Zn2GaO3(NO3) (Cmc21) was studied in r2SCAN+rVV10, where its density equals 4.46 g/cm³, its energy above competing phases equals 75 meV/atom and its cohesive energy equals 4.10 eV/atom.

L12 Ti3Al (Pm-3m) was studied in r2SCAN, where its net moment equals 0.00 μB/atom.

Within r2SCAN, Be2B2O5 (C2) is found to have a volume of 7.0 Å³/atom.

Within r2SCAN, the (0 4 1) surface plane of Zr3Co (Cmcm) is found to have a surface energy of 1.74 J/m2.

CaSc5Mn3 (P21/m) was studied in PET-OMat, harmonic, on a structure that the potential relaxed and DFT didn't, where its lowest optical phonon at Γ (negative if imaginary) by a learned potential equals -16 cm⁻¹, its highest phonon at Γ without the LO shift by a learned potential equals 292 cm⁻¹, its lowest phonon among the waves that double the cell (negative if imaginary) by a learned potential equals -19 cm⁻¹, its most imaginary phonon (negative, or 0 if there is none) by a learned potential equals -19 cm⁻¹ and its top of the phonon spectrum by a learned potential equals 292 cm⁻¹.

Co3SiC (Cmcm) was studied in PBEsol, where its density equals 7.54 g/cm³, its energy above competing phases equals 72 meV/atom and its states at Fermi level equals 0.62 per eV per atom.

CsLiMgH4 (R3m) was studied in r2SCAN, where its volume equals 15.3 Å³/atom.

Within r2SCAN, RuSbO4 (I41md) is found to have a largest altermagnetic splitting of 0.46 eV, a mean altermagnetic splitting of 0.091 eV and a lead of the best altermagnetic order over the best other of 1.9 meV per magnetic atom.

Within r2SCAN, Sr3Sc3Sb4 (P21/m) is found to have a volume of 32.6 Å³/atom.

Within vdW-DF3-opt2, Sb2Te3 (P-3m1) is found to have a calculated least direct gap of 0.12 eV.

Zr2Te3F2 (P21) was studied in r2SCAN+rVV10, where its density equals 5.59 g/cm³, its energy above competing phases equals 62 meV/atom, its cohesive energy equals 5.11 eV/atom and its states at Fermi level equals 0.13 per eV per atom.

HfMnCo2B2 (P6/mmm) was studied in r2SCAN, where its volume equals 10.4 Å³/atom.

Within a photovoltaic cell's simulation (drift-diffusion from r2SCAN and HSE06, with an input set by hand), Li2AgAsS4 (I-4) (light: 520, lifetime: 1, gap: HSE06, bands: semilocal, shift: -0.34) (remark: with an input set by hand) is found to have a cell efficiency under the laser at 520 nm of 30.1 %, an open-circuit voltage under the laser at 520 nm of 1.70 V, a short-circuit current per watt under the laser at 520 nm of 264 mA/W and a fill factor under the laser at 520 nm of 67 %.

The (0 0 1) surface plane of BaCaAu2As2 (Pnnm) was studied in r2SCAN+rVV10, where its surface energy equals 0.83 J/m2.

The (320) surface of Zn2SeS (Pna21) was studied in r2SCAN, where its surface energy equals 0.43 J/m2.

Within r2SCAN, Rb3AgO (Pm-3m) is found to have a density of 3.63 g/cm³, an energy above competing phases of 74 meV/atom and a cohesive energy of 2.17 eV/atom.

Ba10Ni5O17 (Immm) was studied in r2SCAN (remark: the magnetic order is undecided), where its net moment equals 0.04 μB/atom.

Within r2SCAN, PtAgC (P-1) is found to have a volume of 14.4 Å³/atom.

Within r2SCAN+rVV10, InGa3Se6 (P21) is found to have a volume of 25.7 Å³/atom.

Within r2SCAN, the (0001) surface of LiMnP (R-3m) is found to have a surface energy of 0.37 J/m2.

TaCoRu2 (P4/mmm) (double counting: fixed, bands: r2scan, kelvin: 600) was studied in r2SCAN+DMFT at 600 K with a fixed double counting, where its magnetic ions' share of the states at the poorer edge of the gap by DMFT, taken as 0 if there is no gap or a wide band sets it equals 0.00 %.

antiperovskite Er3InC was studied in r2SCAN, where its energy of formation equals -0.72 eV/atom.

Ta5N3 (P-3c1) was studied in r2SCAN, where its density equals 15.53 g/cm³, its energy above competing phases equals 66 meV/atom, its cohesive energy equals 7.82 eV/atom and its states at Fermi level equals 0.32 per eV per atom.

BiNiO3 (R3) was studied in HSE06, where its calculated least direct gap equals 1.56 eV, its density equals 9.14 g/cm³ and its energy above competing phases equals 135 meV/atom.

Within r2SCAN, the (1 0 2) surface plane of MoCo (P21/m) is found to have a surface energy of 2.55 J/m2.

The (0 0 1) surface plane of Zr8C4N3 (C2/m) was studied in r2SCAN, where its surface energy equals 1.72 J/m2.

ScNbF7 (Cmmm) was studied in r2SCAN+rVV10, where its density equals 3.20 g/cm³, its energy above competing phases equals -3 meV/atom and its cohesive energy equals 5.63 eV/atom.

Sr3Nb4O12 (Im-3) was studied in r2SCAN, where its energy of formation equals -3.12 eV/atom.

LiCu4AlO8 (F-43m) was studied in r2SCAN+U, where its net moment equals 0.00 μB/atom.

Mn4Pd3Zn (Pmmm) was studied in r2SCAN, where its density equals 8.58 g/cm³, its energy above competing phases equals 50 meV/atom, its cohesive energy equals 3.73 eV/atom and its states at Fermi level equals 0.35 per eV per atom.

Within r2SCAN+DMFT at 600 K with a fixed double counting, Co2Ni13 (P-1) is found to have a magnetic ions' share of the states at the poorer edge of the gap by DMFT, taken as 0 if there is no gap or a wide band sets it of 0.00 % and a mean lasting moment of the Co atoms by DMFT of 0.97 μB.

Within r2SCAN, the (1 0 5) surface plane of Cs5Au6 (P4/mmm) is found to have a surface energy of 0.16 J/m2.